Formula; Space group; System; Method; Remark; Result
tetragonal Sc2IrCo; I4_1/amd, no. 141; -; PET-OMat-S (machine-learned potential); -; bulk modulus K 136 GPa
hexagonal NdCuAl; P-62m, no. 189; -; r2SCAN; -; "electronic density of states near the Fermi level (within about 0.2 eV) 1.061 states/eV per atom; spin polarisation near the Fermi level 58.58 %; maximum spin magnetic moment on a single atom 2.877 μB"
tetragonal Nb3Ru4Ni; I4/mmm, no. 139; -; PET-OMat-S (machine-learned potential); without LO-TO splitting; maximum zone-center phonon frequency (no LO-TO splitting) 242 1/cm
trigonal Mg2SiSe4; P-3m1, no. 164; -; MACE-MPA-0 (machine-learned potential); -; "single-crystal elastic constant C44 17.48 GPa; Hill-averaged Poisson ratio 0.342; polycrystalline longitudinal sound velocity 3.875 km/s; polycrystalline transverse sound velocity 1.899 km/s; Debye temperature from elastic wave velocities 219.1 K"
rhombohedral CsCrTe2; R3m, no. 160; -; PBEsol+SOC; -; "maximum spin magnetic moment on a single atom 3.080 μB; maximum absolute m_orb over all atomic sites 0.036 μB"
Cr5Ir; P4/mmm; +1.5% biaxial strain in the (001) plane; AM05; -; electronic density of states near the Fermi level (within about 0.2 eV) 1.042 states/eV per atom
tetragonal V5Mn4Cu; P4/mmm, no. 123; under 6 GPa; SevenNet-l3i5 (machine-learned potential); -; volume per atom 12 A^3/atom
orthorhombic CoZn; Pmmn, no. 59; -; WC; -; magnetization M 0.6 μ_B/atom
TaPt2Al2Ge; I4/mmm; -; PBEsol; -; volume per atom 15 A^3/atom
tetragonal SrPtSn2Ge; I4mm, no. 107; -; HSE06; -; E_form -0.7 eV per atom
tetragonal ZrPd8; I4/mmm, no. 139; under 2 GPa; vdW-DF3-opt2; -; calculated band gap E_g 0.0 eV
tetragonal Ba2HFBr2; P-4m2, no. 115; -; LDA; -; calculated minimum direct band gap 3.580 eV
triclinic C24H12Cl4N4O2S8; P-1, no. 2; under 0.5 GPa; rVV10; -; electronic density of states near the Fermi level (within about 0.4 eV) 0.079 states/eV per atom
triclinic C16H12N8Se2; P-1, no. 2; under 3 GPa; r2SCAN+D3(BJ); doubtful; m_e* 4.00 m_e
trigonal HgPbF6; P-3, no. 147; -; r2SCAN; -; electronic density of states near the Fermi level (within about 0.4 eV) 0.155 states/eV per atom
triclinic CuFeBr2I2; P1, no. 1; +2% (001) biaxial strain, out-of-plane dimension fixed; HSE06; -; magnetization M 0.0 μ_B/atom